Simulation summary

r²SCAN+rVV10//rev-vdW-DF2 run on Nb(CH₃)₃Cl₂ on Si-precovered (13.7 nm⁻²), Si-terminated NbSi₂(10-12), 1.53 nm² cell (remark: the same calculation in rev-vdW-DF2 missed its lab check on clean surfaces; an adsorbed state may be short-lived; a ligand has nearly left the adsorbed molecule; the layer has a lower arrangement that the search missed) finished: binding energy to the surface (negative if bound) = -0.97 eV, adsorption energy penalty vs. the clean surface (positive = weaker binding) = 0.71 eV
DFT-r2SCAN run on amorphous indium gallium zinc oxide with an atomic ratio of In:Ga:Zn = 1:4:1, O atom (bonded to 1 In and 2 Ga; 2.47 Å from the defect) at an O vacancy holding one H (charge +1; as H on metal; the missing O was bonded to 1 In and 3 Ga; nearest metals Ga at 1.9 Å, Ga at 2.1 Å, Ga at 2.5 Å, In at 2.5 Å and Ga at 3.2 Å) (remark: not checked against measurements; a learned potential made the glass; without the cell's charged background, about 0.2 eV higher per unit of positive charge; with the core hole its sign may differ) finished: initial-state chemical shift of the O 1s binding energy from its mean in the defect-free film = 0.34 eV, O 1s binding energy shift in the initial-state approximation, relative to the same atom without the defect = 0.29 eV
RPBE on rescaled r²SCAN geometries run on CoSi [P213], free-standing 0.76 nm thick (111) film, 12 atomic layers, unlike faces with the top one Co-terminated and cut 0.71 Å above the next Si layer, with 3 H atoms/nm² adsorbed in an ordered layer on the top face (remark: functionals differ widely on its moments) finished: DOS(EF) normalised by the number of atoms in the conductor = 0.614 states/(eV atom)
r²SCAN ΔSCF run on amorphous Ga-Zn oxide (Ga:Zn = 1:1), Ga atom (neighbours O at 1.82, 1.83 and 1.88 Å; H at 1.63 Å; nearest metal Ga at 3.03 Å; 1.63 Å from the defect) at an O vacancy holding one H (charge -1; as H on metal; the missing O was bonded to 1 Ga and 2 Zn; nearest metals Ga at 1.7 Å, Zn at 2.0 Å, Zn at 2.3 Å, Zn at 2.8 Å and Ga at 3.6 Å) (remark: not checked against measurements; a learned potential made the glass; it may ionize in a larger cell; metals trap two of the electrons; without the cell's charged background, about 0.2 eV higher per unit of positive charge) finished: ΔBE(Ga 2p) relative to the Ga mean in the defect-free film = 0.24 eV
DFT-HSE06 run on tetragonal MgZnSe₂ [P-4m2], substitutional bismuth on the magnesium site (BiMg), an ordered alloy (remark: spin-orbit coupling matters here, and is left out; a lower state may be missing; a charge may not be stable; the host's gap may be too narrow) finished: trap level Et − Ev (-/0) = 2.83 eV, trap depth Ec − Et (-/0) = 0.11 eV
transition-state theory with Eckart tunneling on CCSD(T)//ωB97X-D3(BJ) run on gas-phase CH₃OH activation by MoBr₄ through oxidative addition to yield MoH(CH₃O)Br₄ (remark: the same calculation in ωB97M-V missed its lab check on rates; spin-contaminated; needs a change of spin, so may be far slower; may be far slower at low pressure; its basis overbinds saddles with such heavy atoms, so the barrier is probably too low) finished: singlet-channel log₁₀[k∞(100 °C)/(cm³ molecule⁻¹ s⁻¹)] = -38.6, singlet-channel log₁₀[k∞(200 °C)/(cm³ molecule⁻¹ s⁻¹)] = -33.4, singlet-channel log₁₀[k∞(300 °C)/(cm³ molecule⁻¹ s⁻¹)] = -29.9, singlet-channel log₁₀[k∞(400 °C)/(cm³ molecule⁻¹ s⁻¹)] = -27.5
DFT-r2SCAN run on amorphous In-Ga-O with In:Ga = 1:5, In atom (bonded to 5 O at 2.08 to 2.13 Å), defect-free, quenched sample 7 (remark: such values missed their lab check, which had only other elements; a learned potential made the glass) finished: ¹¹⁵In NQCC (C_Q) = 161 MHz, quadrupolar asymmetry = 0.15
DFT-HSE06 run on cubic Ga₇AlAs₈ [F-43m], substitutional zirconium on the gallium site (ZrGa), an ordered alloy, on the 24g site with 4 As neighbours at a mean 2.46 Å (remark: this method missed its lab check on levels) finished: zero-phonon line energy E_ZPL for capture of a hole by the defect with charge 0 = 1.08 eV, reorganisation energy λ for hole capture by a centre of charge 0 = 0.08 eV, peak emission energy Eem for hole capture at charge 0 (if radiative) = 1.00 eV, photoluminescence linewidth at 300 K for recombination of a valence-band hole with the defect in charge state 0 = 0.15 eV
r²SCAN+rVV10 run on clean InP(001)-(2×4) in the mixed-dimer model, neutral Se atom on P's site, 2.77 nm² cell (remark: the reference's carrier lies at the surface, so it depends on that one's depth) finished: ⟨d(Se–host)⟩ for the bonds of Se in the top atomic layer = 2.72 Å, average bond distance ⟨r⟩ to the surrounding host atoms for Se in the third atomic plane = 2.73 Å, average Se–host bond length in the fifth layer = 2.71 Å, mean length of the Se atom's bonds to the host (in the seventh atomic layer) = 2.74 Å
HSE06//r²SCAN+rVV10 run on initially clean Si(111)-(2×2) adatom–rest-atom surface after adsorption of 1.3 Br atoms per nm², removal of one surface atom as SiBr2(g), 1.53 nm² cell (remark: not checked against measurements; an upper bound) finished: E_removal (easiest site found, any ligands from the surface) = 4.04 eV
PBE0-D3(BJ)/SMD//B3LYP-D4 run on aqueous oxidation of the Si-H bond of Si-H at a corner of a ten-atom cage cut from silicon and capped with H, as on a (111) face (a cluster model of silicon) by H2O2 with F⁻, 3 further explicit waters, etchant at 1 mol/L, its parts already together, multistep oxidation (remark: this method missed its lab check) finished: maximum Gibbs energy rise from the reactants or any minimum to a later transition state at 25 °C = 115.2 kJ/mol, log₁₀(k_TST/s⁻¹) per bond (25 °C, [preassociated etchant] = 1 M) = -7.4
DFT-r2SCAN run on an O vacancy near the interface of Al2O3 on In-terminated InAs(001), 5.6 Å into the amorphous Al2O3 from interface 2, the lower cation-terminated (001) face of InAs against Al2O3, at a site bonded to 2 Al (remark: one site in one model; shallow levels aren't counted; includes a wider rearrangement of the stack; a lower structure may be missing) finished: charge state stable throughout the band gap of InAs = 2 e
DFT-r2SCAN run on Ga₂O₃ in the amorphous state, O atom (bonded to 3 Ga; 3.05 Å from the defect) at interstitial H (charge -1; as H on metal; nearest metals Ga at 1.6 Å, Ga at 1.8 Å, Ga at 2.8 Å, Ga at 2.9 Å and Ga at 3.0 Å) (remark: not checked against measurements; a learned potential made the glass; usually not the lowest form at this charge; without the cell's charged background, about 0.2 eV higher per unit of positive charge; with the core hole its sign may differ) finished: initial-state chemical shift of the O 1s binding energy from its mean in the defect-free film = -0.03 eV, O 1s binding energy shift in the initial-state approximation, relative to the same atom without the defect = -0.07 eV
harmonic transition-state theory on optB88-vdW//rev-vdW-DF2 run on the reaction Ru(cyclo[CH2CHCHCHCHCH])* → Ru* + cyclo[CH2CHCHCHCHCH]* on Ru(0001) precovered with 3.9 CO per nm², 1.02 nm² cell (remark: the same calculation in rev-vdW-DF2 missed its lab check on clean surfaces' barriers; DFT didn't follow the whole path) finished: lg(k_fwd/s⁻¹) at 200 °C = 2.7, lg(k_fwd/s⁻¹) at 300 °C = 4.2, lg(k_fwd/s⁻¹) at 400 °C = 5.3, log10 kb (s⁻¹ per site, unit coverages) at 300 °C = 1.7
rev-vdW-DF2 on r²SCAN+rVV10 geometries run on In₂O₃ in the amorphous state, reaction In-O + HCl → In-Cl + H-O of one molecule with one In-O bond, lowest found in a search over such bonds (remark: the same calculation in r2SCAN+rVV10 missed its lab check on reaction energies; a learned potential made the glass; the search is unsure in glasses with a metal; the attacked bond doesn't fully break) finished: net reaction energy E_rxn (reference: molecule in vacuum and empty glass matrix, negative values favorable) = -0.19 eV
r²SCAN+rVV10 run on antipolar orthorhombic (Pbca) Hf0.5Zr0.5O2 with Sc on 9.38% of the cation sites and P on 9.38% of the cation sites, stress-free, one quasi-random Hf13Zr13Sc3P3O64 cell finished: mean Bader charge on Sc atoms = 2.13 e, mean Bader charge on Hf atoms = 2.73 e, mean Bader charge on Zr atoms = 2.68 e, mean Bader charge on P atoms = 3.80 e, mean Bader charge on O atoms = -1.38 e
r²SCAN+rVV10 run on HfO₂ in the polar orthorhombic (Pca2₁) phase with anion-site N (3.12%) and compensating vacancies on 1.56% of the O sites, (001) film at 0% biaxial strain, Hf32O61N2 cell (remark: not checked against measurements) finished: a = 5.227 Å, b-axis lattice parameter = 5.020 Å, c-axis lattice parameter = 5.063 Å
r²SCAN on HSE06 geometries run on rutile GeO₂ [P4₂/mnm], nitrogen-nitrogen pair (NO–NO), charge 0, spin 1, about C2h symmetry, nucleus: O with 3 Ge at 1.88 to 1.90 Å, 2.47 Å from the atom with the most spin, mean of 2 alike (remark: in a test radical the isotropic part was over 25% off the all-electron value) finished: a_iso(¹⁷O) = 2.93 MHz, A_dip(¹⁷O) (A∥ = A_iso + 2A_dip) = -0.84 MHz
r²SCAN+rVV10 run on clean InAs(001)-(2×4)β2, reaction Si2H6(g) → SiH3* + SiH3* (dissociative adsorption; SiH3 goes to the In atom and SiH3 to the As atom) at a threefold atom at the trench's edge and the dimer atom that it bears (bare In and bare As), 2.96 nm² cell (remark: the path's product lies well above the lowest) finished: zero-point energy correction to the reaction energy from the separated reactants to the product = -0.02 eV
r²SCAN+rVV10 run on GeSe in the amorphous state, reaction Ge-Se + HCl → Ge-Cl + H-Se of one molecule with one Ge-Se bond, at one 2.48 Å bond picked for a low product, with the attacked Ge bonded to 2 Se and 2 Ge, and the leaving Se to 2 Ge at an angle of 86° to the bond (remark: this method missed its lab check on reaction energies; a learned potential made the glass; other bonds change too; the molecule splits at another bond first) finished: net reaction energy E_rxn (reference: molecule in vacuum and empty glass matrix, negative values favorable) = -0.15 eV
rev-vdW-DF2 run on hydroxylated α-cristobalite SiO₂(101) (single silanols, 4.9 OH/nm²), band of the Si-O stretch of OH bonded to Si (mixed with the motion of the slab's own bonds; one mode per cell) at the reacting site before the step O-HfCl3* + H → O-HfCl2* + HCl (earlier: HfCl4 binds at O-H and loses Cl as HCl), 1.6 nm² cell (remark: not checked against measurements) finished: infrared intensity per cell for polarization perpendicular to the surface = 14 km/mol
r²SCAN ΔSCF run on amorphous Ga-Zn-O with Ga:Zn = 2:1, Ga atom (with a share of the trapped electrons; neighbours O at 1.88 and 2.14 Å; H at 1.61 Å; nearest metal Zn at 2.46 Å; 1.19 Å from the defect) at an O vacancy with one H 2.2 Å away (charge -1; as H on metal; the missing O was bonded to 2 Ga and 1 Zn; the metals nearest to the vacant site are Ga at 1.2 Å, Zn at 1.9 Å, Ga at 2.4 Å, Ga at 2.7 Å and Zn at 3.1 Å) (remark: not checked against measurements; a learned potential made the glass; metals trap two of the electrons; without the cell's charged background, about 0.2 eV higher per unit of positive charge) finished: ΔBE(Ga 2p) relative to the Ga mean in the defect-free film = -0.58 eV
DFT-r2SCAN run on diffusion of the pair of substitutional Co and a vacancy on Si sites in bulk C11b WSi2 (remark: not checked against measurements) finished: Em = 0.51 eV
r²SCAN+rVV10 run on ZrCl₄ on an AlN(10-10) slab terminated by one NH₂ per top Al atom and one H per top N atom, coverage 1.08 per nm², intact finished: minimum Zr-N distance between adsorbate Zr and surface N = 2.36 Å, smallest H-acceptor separation among surface-donated N-H···Cl hydrogen bonds = 2.41 Å, largest change in d(Zr–Cl) from the free to the adsorbed molecule = 0.133 Å
RPBE//rev-vdW-DF2 run on Ti(CH3CH(CH3)O)4 adsorbed on Si-terminated C54-TiSi2(111) precovered with 4.4 I per nm², 1.82 nm² cell (remark: the same calculation in rev-vdW-DF2 missed its lab check on clean surfaces; it binds differently on the clean surface) finished: adsorption energy penalty vs. the clean surface (positive = weaker binding) = 0.06 eV
DFT-HSE06 run on rhombohedral LaAlO₃ [R-3c], calcium-hafnium pair (CaLa–HfAl), in its lowest form at each charge (remark: not checked against measurements) finished: trap level Et − Ev (0/+) = 0.21 eV
r²SCAN on r²SCAN+rVV10 geometries run on La₂O₃(0001) (hexagonal, hydroxylated, 10.0 OH/nm²), O atom (in C2H3O2; bonded to C, and to La of the surface; accepting an H bond from O; one of 2 alike) of reacted acetic acid (split into C2H3O2 (on La) and H (on O)), coverage 0.83 per nm² (remark: one of several forms of this termination; the surface is metastable, as it has a lower form; other products may be lower) finished: ground-state Bader charge of O = -1.29 e
optB86b-vdW on r²SCAN geometries run on orthorhombic RhSi [Pnma], solute Os atoms, rich limits set by the pure elements or spontaneous vacancies, ignoring other compounds (remark: the same calculation in r2SCAN missed its lab check) finished: Rh-rich equilibrium activation enthalpy of diffusion via V_Rh, with its most stable site as the zero of energy = 5.67 eV, Q (V_Rh mechanism, equilibrium, Si-rich, from the most stable site) = 4.10 eV
BEEF-vdW on rev-vdW-DF2 geometries run on bare Al(111), ordered monolayer of the sulfonic acid C4H10O3S (R-SO3H → RSO3* + ½ H2, R = butyl), 4.84 molecules per nm², 1 per cell (remark: not checked against measurements; a thicker slab binds a little more weakly) finished: monolayer formation energy per molecule from the uncoated substrate and the vapor (negative values favorable) = -1.98 eV
RPBE run on diffusion of Pt along the coincidence interface between Ir(111) and Ti-terminated TiN(111), matched at 16:13 surface cells, rotated by 13.9°, TiN strained by 0.8% and 0.8% (remark: the same calculation in r2SCAN missed its lab check; an idealized interface; metastable, as the host can rebuild around the defect) finished: substitutional platinum–iridium vacancy pair energy relative to the most stable platinum state there = 1.12 eV
PBEsol on rescaled r²SCAN geometries run on orthorhombic NiSi [Pnma], Pt-O complex (substitutional Pt and off-center substitutional O on two Ni sites), MnP type structure, 96-site supercell (remark: not checked against measurements; may include binding to the vacancy beside O; the interaction reaches far, so further shells and periodic images may matter) finished: E_bind for the most energetically favourable geometry found (positive if bound) = 0.128 eV
rev-vdW-DF2 run on the reaction cyclo[CH2CH2CHCHCH2CHCHCH]* → cyclo[CH2CH2CHCHCHCHCHCH]* + H* on Al/Cu-terminated η2-CuAl(001) (axes b < c < a) (remark: this method missed its lab check) finished: barrier height from the adsorbed reactant to the transition state = 0.89 eV